Simulation summary

PbGaSbO₄ (P4₂/m, #84) by r2SCAN, with faces that a learned potential relaxed and DFT didn't => formation energy of a 5 nm particle, from slabs that a learned potential relaxed and DFT didn't -1.539 eV per atom